| Compound | Space group | Theory | Calculated direct band gap [eV] |
|---|---|---|---|
| rhombohedral NaBa3SbO6 | #167 | hybrid DFT (HSE06) | 4.84 |